First-principles data

formula; case; method; remark; d(Mn–OH) [Å]; Mn–O_w bond distance [Å]
[Mn(OH)₄(H₂O)₂]⁻ dissolved in water; quintet complex with an octahedral structure; B3LYP-D4/C-PCM with no outer waters; a structure keeps a stray imaginary mode; 1.912; 2.511